First-principles data

Compound  Space group  Case  Functional  Remark  Result
Cs2Ga2BiAsO  Cm  -  r²SCAN  -  ΔE_f -0.86 eV/atom
GaIn₂As₂Sb  P3m1  [0001] axis strained uniaxially by -1.6%  HSE06  -  theoretical electronic band gap 0.00 eV
zinc sulfide (ZnS)  P6₃mc  uniaxial strain ∥ [1-100]: +1%, transverse dimensions constant  Stillinger-Weber (force field)  -  strain energy 0.622 meV per atom; uniaxial stress (tension positive) 1.007 GPa
NiCu₃ intermetallic  Pm-3m  -  LDA  -  mean density of states in a window of roughly ±0.2 eV centred on E_F 0.494 states/eV per atom; Fermi velocity averaged over the Fermi surface 4.626 10⁵ m/s
Mg₂La₂Pd intermetallic  I4/mmm  -  PET-OMAD-S (machine-learned potential)  -  G_Hill 12.96 GPa; E_Hill 35.36 GPa; second-order elastic constant C11 50.80 GPa; second-order elastic constant C12 37.65 GPa; second-order elastic constant C13 40.09 GPa; second-order elastic constant C33 55.70 GPa
YZrSn₄ intermetallic  F-43m  -  LDA  -  ΔE_f 0.03 eV/atom
Pd₂Cd₃ intermetallic  P-3m1  -  HSE06  without LO-TO splitting  top zone-centre optical mode 173 cm⁻¹
gold indium antimonide (Au₂In₂Sb)  P-3m1  [11-20] axis strained uniaxially by -3%  LDA  -  theoretical electronic band gap 0.00 eV
NiCuSn₄ intermetallic  P4/mmm  -  PBEsol  without LO-TO splitting  top zone-centre optical mode 173 cm⁻¹
CaLa2SnO6  R3  -  PBEsol  -  directionally averaged hole effective mass (harmonic mean) 1.476 m0; G_Hill 52.72 GPa; E_Hill 135.7 GPa; second-order elastic constant C11 227.8 GPa; second-order elastic constant C12 113.8 GPa
Sr₂La₂S₃OCl₂  Pm  -  HSE06  -  ΔE_f -2.46 eV/atom
rocksalt RaS  -  -  PBEsol  -  V/N 34.8 Å³/atom
Pb2Zn2S3Se  R3m  -  PBEsol  -  V/N 26.2 Å³/atom
cesium aluminum chloride (Cs₂AlCl₅)  P4/mmm  -  PBEsol  -  electron band mass 0.57 m0
Tl₂SeSO₅  P1  in the unit cell of Cs₂SeSO₅  GW (G₀W₀@HSE06)  -  theoretical direct gap E_g,dir 6.056 eV
Ti₂ZnAl₃ intermetallic  P6₃/mmc  -  PET-OMAD-S (machine-learned potential)  -  bulk modulus B_0 112 GPa